Simulation summary

Q: What does LDA give for Cl_S in NbMoS₂Se₂ (No. 187) (on 1 of 8 sublattice sites)?
A: The density of states within about 0.4 eV of the Fermi level is 0.305 states/eV per atom.

Q: What does HSE06@PBE give for a sheet of brucite MgH2O2 (P-3m1) (2 layers)?
A: The ionization energy is 5.90 eV.

Q: What does LDA give for La₁₂AlGaAs₂ (No. 139) (remark: doubtful: it includes the strain energy of another functional's geometry)?
A: The formation energy is -0.40 eV/atom.

Task: estimate the r²SCAN result for Sb substituting for S in galena (PbS) (Fm-3m) (1 in 16).
Answer: calculated widest gap near the Fermi level 0.394 eV and calculated gap between filled and empty levels 0.000 eV
Measurements on undoped PbS (NaCl type, Fm-3m) find a band gap of 0.42 eV.

Task: estimate the LDA result for a 2D sheet of GaSe.
Answer: calculated band gap 1.76 eV

Q: What does SevenNet-l3i5+D3(BJ) (machine-learned potential) give for the (110) surface of MgTe (F-43m) (6.9 Å film)?
A: The surface energy is 0.46 J/m2.

Q: What does PBE+D3(BJ) give for a neutral H interstitial in spinel CdIn2O4 (Fd-3m) (28-atom cell)?
A: The calculated widest gap near the Fermi level is 0.722 eV and the calculated gap between filled and empty levels is 0.000 eV.

Q: What does PBE give for a slab model of the (112̄0) surface of CoAg (~8 Å thick)?
A: The calculated band gap is 0.00 eV.

Q: What does r²SCAN give for Ca₂SnPBr₃ (No. 123)?
A: The formation energy is -1.55 eV/atom.

Q: What does PBE give for Ti_Ta in AlTaN₂O (No. 9) (on 1 of 6 sublattice sites)?
A: The lattice constant a is 9.934 Å, the lattice constant b is 6.097 Å, the lattice constant c is 5.450 Å, the mean distance from the doped site to its 4 nearest neighbours is 1.900 Å and the change in volume per atom is -0.415 %.

Task: estimate the SevenNet-0 (machine-learned potential) result for As_Te (site 1 of 2) in a sheet of GeSb₂Se₂Te₂ (on 1 of 8 sublattice sites) (remark: doubtful: it includes the strain energy of another functional's geometry).
Answer: substitution energy 0.48 eV

Task: estimate the PBE result for the (010) facet of Si₂CGe (No. 8) (3.4 Å thin film).
Answer: mean distance to the nearest neighbour 1.948 Å, distance between the film's outermost nuclei 3.385 Å and shortest distance between two atoms 1.798 Å

Q: What does LDA give for the (100) surface of Cd2SSe (Pmn21) (4.2 Å film)?
A: The ionization energy is 6.15 eV.

Task: estimate the LDA result for the (100) facet of InAl₂SbAs₂ (No. 44) (8.4 Å thin film).
Answer: electron affinity 4.21 eV

Q: What does PBE give for YInAl6O12 (P1)?
A: The density is 4.171 g/cm³, the mean distance to the nearest neighbour is 1.837 Å, the lattice constant a is 6.182 Å, the lattice constant b is 6.414 Å, the lattice constant c is 6.665 Å and the mean distance from In to its 6 nearest neighbours is 2.171 Å.

Task: estimate the PBE result for the (112̄0) facet of NaSn₂As₂ (No. 166) (4.1 Å thin film).
Answer: surface energy 0.46 J/m2

Task: estimate the r2SCAN+D4 result for Sb2Se2Te (R-3m).
Answer: formation energy -0.20 eV/atom

Task: estimate the PBEsol result for La₃Al₁₁ (No. 12).
Answer: density of states within about 0.4 eV of the Fermi level 0.360 states/eV per atom

Q: What does PBE0 give for neutral Fᵢ in InAl₂N₃ (No. 156) (36-atom supercell)?
A: The calculated widest gap near the Fermi level is 2.575 eV and the calculated gap between filled and empty levels is 0.000 eV.

Q: What does LDA give for neutral V_Se (next to 2 Mo and 1 Ta) in TaWMo₂Se₈ (No. 25) (24-atom host supercell, chemical potentials taken from the elemental phases) (remark: doubtful: it includes the strain energy of another functional's geometry)?
A: The formation energy is 3.01 eV.

Task: estimate the PET-OMat-S (machine-learned potential) result for BaNi₂PAs (No. 107).
Answer: shear modulus (Hill average) 28.78 GPa, Young's modulus (Hill average) 75.66 GPa, elastic constant C11 125.3 GPa, elastic constant C12 22.94 GPa, elastic constant C13 56.72 GPa and elastic constant C33 88.63 GPa

Q: What does r²SCAN give for PbGe₁₁ (No. 156) (remark: doubtful)?
A: The density of states within about 0.4 eV of the Fermi level is 0.083 states/eV per atom.

Q: What does r²SCAN give for the (100) facet of Mg₂Cd₂HgTeSe₄ (No. 5) (19.4 Å thin film) (remark: doubtful: the cells may differ in a second way, such as a distortion that only some of them made, so their differences needn't come from the stated change)?
A: The surface energy is 0.69 J/m2.

Q: What does PBE give for neutral Hᵢ in Ca₃ZnCu₂O₆ (No. 10) (24-atom host supercell, chemical potentials taken from the elemental phases)?
A: The formation energy is 0.06 eV.

Task: estimate the PBEsol result for the (010) facet of Sc₂Pt₃Si₂ (No. 55) (13.0 Å thin film).
Answer: surface energy 2.03 J/m2

Task: estimate the PBEsol result for the (110) surface of LaSO (Cmce) (5.4 Å film).
Answer: electron affinity 1.88 eV

Task: estimate the PET-OMat-S (machine-learned potential) result for the (100) facet of TiIrSi₂ (No. 31) (5.9 Å thin film).
Answer: surface energy 1.33 J/m2

Q: What does PET-OMat-S (machine-learned potential) give for TiNb₂Mo₂N₅ (No. 156)?
A: The elastic constant C44 is 176.4 GPa and the Poisson's ratio (Hill average) is 0.251.

Q: What does r²SCAN give for neutral V_Ge in Ti₂CGe MAX phase (No. 194) (32-atom host supercell, chemical potentials taken from the elemental phases) (remark: doubtful)?
A: The formation energy is 2.29 eV.

Q: What does PBEsol give for the (100) surface of NbNO (I41md) (3.9 Å film)?
A: The ionization energy is 6.84 eV.

Q: What does PBEsol give for TeSe (No. 123)?
A: The density of states within about 0.4 eV of the Fermi level is 0.606 states/eV per atom.

Task: estimate the HSE06 result for HfTiO₄ (No. 26).
Answer: calculated widest gap near the Fermi level 4.322 eV and calculated gap between filled and empty levels 4.322 eV
In experiments on HfTiO4 (orthorhombic, Pbcn), the optical gap is 3.42 eV (film, annealed, indirect allowed transition, XPS Hf:Ti 0.38:0.62, optical absorption).